Calculated properties

Task: estimate the r2SCAN result for In at the Al position in LaPd₂Al₃ (space group P6/mmm) (11.1% In substitution).
Answer: mean density of states in a window of roughly ±0.4 eV centred on EF 0.457 states/eV per atom

Task: estimate the optB88-vdW result for Nb₆VPd (space group I4/mmm).
Answer: mean density of states in a window of roughly ±0.4 eV centred on EF 1.056 states/eV per atom

Q: What does r²SCAN+rVV10 give for neutral B at an interstitial site in LaScNi₁₀ (space group Pmmm) (simulation box of 24 atoms)?
A: The mean density of states in a window of roughly ±0.4 eV centred on EF is 0.884 states/eV per atom, the spin polarisation near the Fermi level is -43.48 %, the net spin magnetic moment per cell is 5.958 μ_B and the largest local magnetic moment (spin contribution) is 0.556 μ_B.

Task: estimate the r²SCAN+SOC result for In at the Au position (site 6 of 7) in Au₁₃Cu₂ (space group P1̄) (substitution level 1/26).
Answer: mean density of states in a window of roughly ±0.4 eV centred on EF 0.276 states/eV per atom

Task: estimate the HSE12 result for Na substituting for Al in Cu3Al (space group Pmmn) (12.5% Na).
Answer: mean density of states in a window of roughly ±0.4 eV centred on EF 0.231 states/eV per atom

Task: estimate the LDA result for a neutral Ga-on-Fe antisite in FeCoGaSi (space group F4̄3m) (simulation box of 32 atoms).
Answer: mean density of states in a window of roughly ±0.4 eV centred on EF 0.587 states/eV per atom, spin polarisation near the Fermi level 14.44 %, net spin magnetic moment per cell 2.494 μ_B and largest local magnetic moment (spin contribution) 0.308 μ_B

Task: estimate the HSE06 result for Ba₂ZrRuO₆ (space group Fm3̄m).
Answer: mean density of states in a window of roughly ±0.4 eV centred on EF 0.023 states/eV per atom, spin polarisation near the Fermi level -98.87 % and largest local magnetic moment (spin contribution) 1.339 μ_B

Task: estimate the r2SCAN result for Nb₃SiN (space group Cmcm) (remark: doubtful: the average over energy may be far from the value at the Fermi level itself, and can even change the other way).
Answer: mean density of states in a window of roughly ±0.4 eV centred on EF 0.430 states/eV per atom

Task: estimate the r2SCAN result for Ge at the Ga position (site 2 of 3) in Sr₂PdZn₃Ga₄ (space group C222) (substitution level 1/12).
Answer: mean density of states in a window of roughly ±0.4 eV centred on EF 0.395 states/eV per atom

Task: estimate the r2SCAN result for a neutral Y-on-Pd antisite in YPd4Zn8 (space group C2/m) (26-atom cell).
Answer: mean density of states in a window of roughly ±0.4 eV centred on EF 0.408 states/eV per atom

Task: estimate the LDA result for Ge at the P position in AgCuPS₄ (space group I4̄) (substitution level 1/5).
Answer: mean density of states in a window of roughly ±0.4 eV centred on EF 0.605 states/eV per atom

Q: What does PBEsol give for CoAu₂In₂ (space group P3m1)?
A: The mean density of states in a window of roughly ±0.4 eV centred on EF is 0.764 states/eV per atom, the spin polarisation near the Fermi level is -43.77 % and the largest local magnetic moment (spin contribution) is 1.065 μ_B.

Task: estimate the vdW-DF result for W at the Mo position in Nb₂MoSi₂ (space group P4/mbm) (substitution level 1/6).
Answer: mean density of states in a window of roughly ±0.4 eV centred on EF 0.631 states/eV per atom

Q: What does mBEEF give for Pb at the In position (next to 2 Ir) in BaIrIn₄ (space group Pmma) (substitution level 1/16)?
A: The mean density of states in a window of roughly ±0.4 eV centred on EF is 0.298 states/eV per atom.

Task: estimate the SCAN+rVV10 result for Se at the Te position (site 2 of 2) in Y₆As₂PTe₃ (space group P1̄) (substitution level 1/9).
Answer: mean density of states in a window of roughly ±0.4 eV centred on EF 0.335 states/eV per atom

Q: What does HSE06 give for Ru at the Ir position (site 1 of 3) in ordered LaIr₂In₀.₅Ga₁.₅ (space group P4̄m2) (25% Ru substitution)?
A: The mean density of states in a window of roughly ±0.4 eV centred on EF is 0.361 states/eV per atom.

Task: estimate the SCAN+rVV10 result for a neutral Zr-on-Sc antisite (site 3 of 4) in Sc9ZrAl2 (space group P4/mmm) (24-atom cell).
Answer: mean density of states in a window of roughly ±0.4 eV centred on EF 1.220 states/eV per atom

Task: estimate the PBEsol result for Ru5Pt4 (space group I4/mmm).
Answer: mean density of states in a window of roughly ±0.4 eV centred on EF 0.941 states/eV per atom

Task: estimate the PBEsol result for a neutral Ca self-interstitial in Ba₂CaAu (space group P4/mmm) (simulation box of 32 atoms).
Answer: mean density of states in a window of roughly ±0.4 eV centred on EF 1.034 states/eV per atom

Q: What does vdW-DF-cx give for Fe₄IrCoSi₂ (space group P4̄m2)?
A: The mean density of states in a window of roughly ±0.4 eV centred on EF is 0.634 states/eV per atom, the spin polarisation near the Fermi level is -19.49 % and the largest local magnetic moment (spin contribution) is 2.643 μ_B.

Task: estimate the r²SCAN+SOC result for a neutral Sn-on-Hf antisite (site 1 of 2) in Hf₂TaSnS₈ (space group P3m1) (simulation box of 48 atoms) (remark: doubtful: the average over energy may be far from the value at the Fermi level itself, and can even change the other way).
Answer: mean density of states in a window of roughly ±0.4 eV centred on EF 0.176 states/eV per atom

Q: What does HSE06 give for Pd8AuSn2 (space group Immm)?
A: The mean density of states in a window of roughly ±0.4 eV centred on EF is 0.279 states/eV per atom.

Q: What does HSE12 give for SrPt₃P (space group C2/m)?
A: The mean density of states in a window of roughly ±0.4 eV centred on EF is 0.301 states/eV per atom.

Q: What does PBEsol give for Si at the Ga position in SrPtGa (space group P6̄m2) (substitution level 1/8)?
A: The mean density of states in a window of roughly ±0.4 eV centred on EF is 0.627 states/eV per atom.

Task: estimate the r2SCAN result for a neutral vanadium vacancy (site 2 of 2) in V₃GaN (space group Cmcm) (simulation box of 30 atoms).
Answer: mean density of states in a window of roughly ±0.4 eV centred on EF 0.682 states/eV per atom

Task: estimate the r2SCAN result for V substituting for Si in NiSi2 (space group Fm-3m) (6.25% V).
Answer: mean density of states in a window of roughly ±0.4 eV centred on EF 0.373 states/eV per atom

Q: What does SOGGA give for As at the Si position in SrPt₂CuSi₂ (space group P3̄m1) (substitution level 1/8)?
A: The mean density of states in a window of roughly ±0.4 eV centred on EF is 0.370 states/eV per atom.

Task: estimate the HISS result for P substituting for S in TiSn3S4Te4 (space group C2/m) (1 in 12).
Answer: mean density of states in a window of roughly ±0.4 eV centred on EF 0.168 states/eV per atom

Task: estimate the rVV10 result for a neutral S vacancy (site 1 of 4) in Ti₂TaMoS₈ (space group Imm2) (simulation box of 24 atoms).
Answer: mean density of states in a window of roughly ±0.4 eV centred on EF 0.513 states/eV per atom

Q: What does PBEsol give for TiPtAuCu (space group I4̄m2)?
A: The mean density of states in a window of roughly ±0.4 eV centred on EF is 0.781 states/eV per atom.

Task: estimate the rSCAN result for CaMg₂Au₂ (space group I4/mmm).
Answer: mean density of states in a window of roughly ±0.4 eV centred on EF 0.415 states/eV per atom

Task: estimate the PBEsol result for a neutral vanadium vacancy in Ta₅VC₃ (space group P3m1) (simulation box of 36 atoms).
Answer: mean density of states in a window of roughly ±0.4 eV centred on EF 0.415 states/eV per atom